First-principles data

compound  system  method  remark  quadrupole coupling C_Q of ¹⁷O [MHz]  field-gradient asymmetry η
a-InGaZnO4 at a low density of 4.75 g/cm³  O atom (bonded to 2 In and 1 Ga; 3.42 Å from the defect) at an O vacancy holding one H (charge -1; as H on metal; the missing O was bonded to 2 In, 1 Ga and 1 Zn; nearest metals Ga at 1.7 Å, Zn at 2.6 Å, In at 2.6 Å, In at 3.0 Å and Zn at 3.4 Å)  r2SCAN  such values missed their lab check; a learned potential made the glass; it may ionize in a larger cell; metals trap two of the electrons, and in HSE06 such forms are almost never as stable as charge +1; includes a lasting rearrangement of the glass  5.03  0.59